DFT results

r2SCAN gives a neutral O vacancy in CaRu2O6 in P-31m (27-atom cell) a largest atomic shift in the host crystal of 0.165 angstrom. r2SCAN predicts that a rock-salt lead telluride(110) slab in Fm-3m (9.1 Å thin film) has a surface energy of 0.27 J m-2. HSE06 gives a tetragonal Ni6SiS2(100) slab in I4mm (6.9 Å thin film) a work function Φ of 4.88 eV. r2SCAN+D3(BJ) predicts that triclinic In5Al2SiSb6 in P1 (close dopant pair) has an energy of the pair relative to the two isolated defects of 0.166 eV. r2SCAN predicts that substitutional tungsten on the niobium site (next to 8 Nb) in tetragonal Nb3Rh in P4/mmm (site fraction 1/24) has an average DOS within approximately ±0.4 eV of the Fermi level of 0.847 states/eV per atom. r2SCAN+D3(BJ) predicts that a neutral H vacancy (site 3 of 3) in NaH3O2 in Pbca (48-atom cell, from the pure elements) has an E_f of 2.99 eV. r2SCAN predicts that the (110) surface of inverse Heusler Mn2CoGe in F-43m (8.0 Å film) (remark: doubtful) has a work function Φ of 4.60 eV. r2SCAN predicts that a (101)-oriented slab of Th2Ge (thickness of about 12 Å, with substitution of the outermost Ge by Sn) has a calculated Eg of 0.00 eV. rev-vdW-DF2 predicts that tetragonal RuCu4Ni4 in I4/mmm (remark: doubtful: it includes the strain energy of another functional's geometry) has a formation energy of 0.14 eV/atom. r2SCAN gives hexagonal Hf4BiAsP2 in P-6m2 a lattice parameter along the a axis of 3.770 angstrom, a lattice parameter c of 12.97 angstrom, a mass density of 11.02 g/cm^3, an average nearest-neighbor distance of 2.641 angstrom and a shortest nearest-neighbor distance of 2.552 angstrom. HSE06 gives a tetragonal Rb2HgO2(110) slab in I4/mmm (11.6 Å thin film) a surface energy of 0.14 J m-2. LDA predicts that the (110) surface of Mg3AgCu2 in P4/mmm (4.4 Å film) has a calculated Eg of 0.00 eV. HSE06 predicts that a rhombohedral InAl4P3Sb2(11-20) slab in R3m (8.2 Å thin film) has a calculated smallest direct gap of 1.872 eV. optPBE-vdW predicts that Ta substituting for Cu in Cu in Fm-3m (1 in 27) has an average DOS within approximately ±0.4 eV of the Fermi level of 0.453 states/eV per atom. LDA predicts that an orthorhombic NiCuAl(001) slab in Cmcm (3.8 Å thin film) (remark: doubtful) has an average DOS within approximately ±0.2 eV of the Fermi level of 0.553 states/eV per atom. PBEsol gives substitutional tin on the magnesium site (site 3 of 3) in monoclinic Mg5Ag6Al in C2/m (site fraction 1/10) an average DOS within approximately ±0.4 eV of the Fermi level of 0.255 states/eV per atom. PBEsol predicts that cubic Mn4AgAu3Cu4Al4 in P-43m has a mass density of 9.415 g/cm^3, an average nearest-neighbor distance of 2.634 angstrom, a lattice parameter along the a axis of 6.090 angstrom, a mean interatomic distance between gold and its 8 nearest neighbouring atoms of 2.638 angstrom and a mean interatomic distance between silver and its 8 nearest neighbouring atoms of 2.635 angstrom. PBEsol+DMFT gives substitutional arsenic on the chromium site in cubic CrIr3 in Pm-3m (site fraction 1/8) a highest long-lived on-site d-electron moment in the paramagnetic (PM) phase of 1.088 μB and a largest instantaneous d-shell magnetic moment of 2.290 μB. r2SCAN gives trigonal Fe2Co2PtNi in P-3m1 a volume per atom of 12.1 Å3/atom. r2SCAN predicts that AlZrTaO6 in P42nm has a formation energy of -3.33 eV/atom. LDA gives monoclinic TiSn2TaSe6S2 in Pm (remark: doubtful: it includes the strain energy of another functional's geometry) a mixing enthalpy with respect to P2/m TiSn2TaS8 and P2/m TiSn2TaSe8 of -8.135 meV/atom. TM predicts that the (11-20) surface of Ba4N2HBr in R-3m (4.0 Å film) has an IP of 2.19 eV. LDA+U predicts that the (010) surface plane of orthorhombic barium manganese fluoride (BaMnF4) in Cmc2_1 (7.5 Å thin film) (remark: not the ground state) has a max. atomic spin moment ms of 4.641 μB. PBEsol predicts that monoclinic CaMgHg2Zn3S7 in Cm has a formation energy of -0.84 eV/atom.